Calculated properties

[r²SCAN] ZrTi3C2 in P-3m1, neutral Zr-on-Ti antisite, 36-atom cell: electronic DOS in a window of about ±0.4 eV centered on the Fermi energy = 0.771 states/eV per atom
[OFR2] ordered Sr₀.₅Ca₀.₅MgZnGe₂ in C222, no. 21: electronic DOS in a window of about ±0.4 eV centered on the Fermi energy = 0.314 states/eV per atom
[HSE] MnFe6Ge in P-6m2, neutral O interstitial, 24-atom cell: electronic DOS in a window of about ±0.4 eV centered on the Fermi energy = 0.350 states/eV per atom, spin polarization near the Fermi level = -37.49 %, total magnetic moment per cell = 63.92 μ_B, maximum site-projected spin moment = 3.873 μ_B
[GGA-PBEsol] scandium rhodium nickel boride (ScRh₂NiB) in P4/mmm, no. 123, neutral rhodium vacancy, calculated in a cell of 30 atoms: electronic DOS in a window of about ±0.4 eV centered on the Fermi energy = 0.262 states/eV per atom
[DFT-LDA] Sc3RhNi2Si3 in Amm2: electronic DOS in a window of about ±0.4 eV centered on the Fermi energy = 0.530 states/eV per atom
[optB88-vdW] hafnium zirconium tungsten carbide (Hf₂Zr₂WC₅) in R3m, no. 160, molybdenum on the hafnium site (site 2 of 2), site fraction 1/6 (remark: doubtful: the cells may differ in a second way, such as a distortion that only some of them made, so their differences needn't come from the stated change): electronic DOS in a window of about ±0.4 eV centered on the Fermi energy = 0.264 states/eV per atom
[BEEF-vdW] Co2FeAl in Fm-3m, Ag substituting for Co, 25% Ag: electronic DOS in a window of about ±0.4 eV centered on the Fermi energy = 0.668 states/eV per atom, spin polarization near the Fermi level = -45.23 %, total magnetic moment per cell = 9.433 μ_B, maximum site-projected spin moment = 2.792 μ_B
[HSE] A15-type V₃Ge, arsenic on the vanadium site, site fraction 1/24: electronic DOS in a window of about ±0.4 eV centered on the Fermi energy = 0.563 states/eV per atom
[GGA-PBEsol] europium rhodium aluminum silicide (EuRhAl₄Si₂) in P4/mmm, no. 123, neutral rhodium vacancy, calculated in a cell of 32 atoms: electronic DOS in a window of about ±0.4 eV centered on the Fermi energy = 0.556 states/eV per atom, spin polarization near the Fermi level = 41.99 %, total magnetic moment per cell = 27.61 μ_B, maximum site-projected spin moment = 6.744 μ_B
[optB88-vdW] intermetallic Co₂PtAl₄ in C2/m, no. 12: electronic DOS in a window of about ±0.4 eV centered on the Fermi energy = 0.412 states/eV per atom
[MS-B86bl] ordered PtSe₁.₈Te₀.₂ in P3m1, no. 156, neutral selenium vacancy (site 2 of 9), calculated in a cell of 60 atoms: electronic DOS in a window of about ±0.4 eV centered on the Fermi energy = 0.265 states/eV per atom
[BLYP] Ca2Ni3P4 in P-4m2: electronic DOS in a window of about ±0.4 eV centered on the Fermi energy = 0.499 states/eV per atom
[r²SCAN] intermetallic RhNi in I4₁/amd, no. 141, neutral hydrogen at an interstitial site, calculated in a cell of 36 atoms: electronic DOS in a window of about ±0.4 eV centered on the Fermi energy = 1.516 states/eV per atom
[r²SCAN] Ni₂YLa₂B₂N₃ in I4/mmm, no. 139: electronic DOS in a window of about ±0.4 eV centered on the Fermi energy = 0.393 states/eV per atom
[GFN1-xTB (tight binding)] Ge₄SiC in I4̄m2, no. 119, aluminum on the germanium site (next to 2 C and 2 Ge), site fraction 1/20: electronic DOS in a window of about ±0.4 eV centered on the Fermi energy = 0.204 states/eV per atom
[SCAN] orthorhombic PtSi in Pnma, Nb substituting for Si, 1 in 16: electronic DOS in a window of about ±0.4 eV centered on the Fermi energy = 0.265 states/eV per atom
[HSE] Na in Im3̄m, no. 229, substitutional bismuth impurity, site fraction 1/32 (remark: doubtful: the k-mesh, or the interpolation on it, may be too coarse): electronic DOS in a window of about ±0.4 eV centered on the Fermi energy = 0.442 states/eV per atom
[GGA-PBEsol] intermetallic Pd₃Ni₃Ag₂Sn₄ in P2/m, no. 10, neutral palladium vacancy (14-fold site), calculated in a cell of 24 atoms: electronic DOS in a window of about ±0.4 eV centered on the Fermi energy = 0.408 states/eV per atom
[GGA-PBEsol] BiY₄AsTe₂ in P2/m, no. 10, neutral bismuth vacancy, calculated in a cell of 32 atoms: electronic DOS in a window of about ±0.4 eV centered on the Fermi energy = 0.448 states/eV per atom
[r²SCAN] TiNb5Al2C4 in P-3m1, neutral Ti-on-Al antisite, 48-atom cell: electronic DOS in a window of about ±0.4 eV centered on the Fermi energy = 0.330 states/eV per atom
[GGA-PBEsol] ordered HfGa₀.₅Al₁.₅ in R3̄m, no. 166, zirconium on the hafnium site, site fraction 1/8: electronic DOS in a window of about ±0.4 eV centered on the Fermi energy = 0.362 states/eV per atom
[r²SCAN] titanium telluride (Ti₂Te) in I4/mmm, no. 139, neutral tellurium vacancy, calculated in a cell of 27 atoms: electronic DOS in a window of about ±0.4 eV centered on the Fermi energy = 1.012 states/eV per atom
[BEEF-vdW] Fe4Co3NiB4 in Amm2: electronic DOS in a window of about ±0.4 eV centered on the Fermi energy = 0.856 states/eV per atom, spin polarization near the Fermi level = -38.43 %, maximum site-projected spin moment = 2.070 μ_B
[HSE03] intermetallic Hf₆CuZn₅ in C2/m, no. 12, neutral zinc vacancy (site 3 of 3), calculated in a cell of 24 atoms: electronic DOS in a window of about ±0.4 eV centered on the Fermi energy = 0.656 states/eV per atom
[BEEF-vdW] scandium titanium arsenide (ScTiAs₂) in C2/m, no. 12: electronic DOS in a window of about ±0.4 eV centered on the Fermi energy = 0.525 states/eV per atom
[MVS] magnesium tantalum boride (MgTa₃B₈) in P6/mmm, no. 191, calcium on the magnesium site, site fraction 1/4: electronic DOS in a window of about ±0.4 eV centered on the Fermi energy = 0.229 states/eV per atom
[SOGGA] GaSn7Si6Ge10 in P1, middle pair (remark: doubtful): electronic DOS in a window of about ±0.4 eV centered on the Fermi energy = 0.127 states/eV per atom
[GGA-PBEsol] intermetallic Ti₃Ta₂Nb₂Ru₇ in Pm, no. 6, neutral tantalum vacancy (site 1 of 2), calculated in a cell of 28 atoms: electronic DOS in a window of about ±0.4 eV centered on the Fermi energy = 0.624 states/eV per atom
[AM05] ordered Zr₀.₅Ti₀.₅NbMn₄ in P3m1, no. 156: electronic DOS in a window of about ±0.4 eV centered on the Fermi energy = 1.453 states/eV per atom
[HSE] intermetallic Au₅Cu in P6̄2m, no. 189, zinc on the gold site (next to 9 Au and 3 Cu), site fraction 1/30 (remark: doubtful: the average over energy may be far from the value at the Fermi level itself, and can even change the other way): electronic DOS in a window of about ±0.4 eV centered on the Fermi energy = 0.259 states/eV per atom
[r²SCAN] HfW2MoSi8 in Fmmm, As substituting for Si (next to 1 Mo, 5 Si and 4 W), 1 in 16: electronic DOS in a window of about ±0.4 eV centered on the Fermi energy = 0.257 states/eV per atom
[GGA-PBEsol] beta′-RuNb: electronic DOS in a window of about ±0.4 eV centered on the Fermi energy = 1.103 states/eV per atom